[HSE06 on r2SCAN geometries] a-InGaZnO4, Ga atom (bonded to 4 O; 3.31 Å from the defect) at interstitial H (charge +1; as a hydroxyl; nearest metals In at 2.6 Å, In at 2.6 Å, In at 2.8 Å, Ga at 3.3 Å and In at 3.3 Å) (remark: such values missed their lab check; a learned potential made the glass): quadrupole coupling C_Q of ⁷¹Ga = -12.6 MHz